Calculated properties

## bare Mo(110) vs. a-SiO2 (4.1 OH/nm²), initial uptake of Mo(CO)6 with no inhibitor, precursor pressure of 10 Pa
transition-state theory on optB88-vdW//r²SCAN+rVV10 (no better than guessing on published processes) results
remark: r2SCAN+rVV10 missed its lab check on sticking probabilities; first steps on ideal surfaces, not a film's selectivity; one patch of a glass that a learned potential made; the slab has a lower form; this approach missed its lab check on selectivity; uptake on Mo(110) may be too high
log10 of the uptake selectivity for Mo(110) over SiO2 (ratio of rates) at 150 °C: 7.1
log10 of the uptake selectivity for Mo(110) over SiO2 (ratio of rates) at 250 °C: 6.6
log10 of the uptake selectivity for Mo(110) over SiO2 (ratio of rates) at 350 °C: 6.2